Calculated properties

RPA@r2SCAN predicts that C1 N1 [P63mc] has an energy relative to the Pnnm structure of 1782 meV/atom.